ScNi$_{4}$Ga$_{2}$ [Fmmm]
functional: r2SCAN
width of hyperbolic range: 0.00 eV
mean interband ε2 from 800 to 2500 nm: 45

BaZnAl2 [R3m]
functional: r2SCAN
interband ε2 (0.5 eV): 25
interband ε2 (0.75 eV): 67
interband ε2 (1 eV): 46
interband ε2 (1.25 eV): 25
interband ε2 (1.5 eV): 17
interband ε2 (2 eV): 25

Y$_{2}$Au$_{3}$Si$_{2}$ [C2/m]
functional: r2SCAN
mean interband ε2 from 800 to 2500 nm: 22

K$_{3}$Sr$_{2}$PtO$_{6}$ [C2/m]
functional: r2SCAN
energy above hull: 29 meV/atom
cohesive energy: 4.19 eV/atom
density: 4.99 g/cm³
formation energy with spin-orbit coupling: -1.804 eV/atom

Ag$_{6}$AuSb [P4/mmm]
functional: r2SCAN
unscreened plasma energy of free electrons: 6.44 eV
least unscreened plasma energy over polarisations: 6.13 eV
plasmonic quality −ε1/ε2 at 633 nm: 1.2
sunlight absorbed by an opaque piece: 25 %
daylight through a 10 nm film: 33 %
width of hyperbolic range: 0.00 eV

Mn$_{3}$Ni$_{3}$Sn$_{2}$ [R3m]
functional: r2SCAN
largest spin moment within a sphere: 3.90 μB

V$_{3}$C$_{2}$P [P6$_{3}$/mmc]
functional: r2SCAN
resistivity times mean free path along worst axis: 9.36 ×10⁻¹⁶ Ω m²

La$_{2}$Ga$_{4}$Al$_{3}$ [Cmce]
functional: r2SCAN
interband ε2 (0.5 eV): 95
interband ε2 (0.75 eV): 58
interband ε2 (1 eV): 46
interband ε2 (1.25 eV): 45
interband ε2 (1.5 eV): 46
interband ε2 (2 eV): 31

Ti$_{2}$PdAu [P4/mmm]
functional: r2SCAN
absorption of a small sphere in water (400 to 700 nm): 18 μm²/μm³
absorption of a small sphere in water (700 to 1350 nm): 6.0 μm²/μm³

La$_{4}$AgC [C2/c]
functional: r2SCAN
interband ε2 (0.5 eV): 75
interband ε2 (0.75 eV): 50
interband ε2 (1 eV): 34
interband ε2 (1.25 eV): 27
interband ε2 (1.5 eV): 21
interband ε2 (2 eV): 14

LiBi(BO$_{3}$)$_{2}$ [R$\bar{3}$]
functional: r2SCAN
nearest neighbours (B–O): 1.38 Å
nearest neighbours (Bi–O): 2.12 Å
nearest neighbours (Li–O): 2.17 Å

sodalite (Na$_{4}$Al$_{3}$Si$_{3}$O$_{12}$Cl)
functional: r2SCAN
computed least direct gap: 5.41 eV

PaPu6O12 [R-3]
functional: r²SCAN+U
mean Bader basin volume (Pa): 16.3 Å³
mean Bader basin volume (Pu): 18.1 Å³
mean Bader basin volume (O): 14.1 Å³

titania [Pnma]
functional: r2SCAN
bulk over shear modulus: 1.02
longitudinal sound speed: 4.48 km/s
transverse sound speed: 2.92 km/s
mean sound speed: 3.20 km/s
Debye temperature: 375 K
minimum lattice thermal conductivity: 0.89 W/(m K)
measured: TiO2 (rutile, P42/mnm): longitudinal speed of sound = 9.2 km/s (single crystal, 298 K, Hill average from single-crystal constants, Brillouin scattering), transverse speed of sound = 5.04 km/s, Debye temperature = 726 K

divanadium nitride [Pbcn]
functional: r2SCAN
elastic constant (C44): 154 GPa
elastic constant (C55): 166 GPa
elastic constant (C66): 161 GPa

LaCo$_{2}$Zn [R$\bar{3}$m]
functional: r2SCAN
colour CIELAB (L*): 80
colour CIELAB (a*): 1
colour CIELAB (b*): 4
colour CIELAB (C*): 4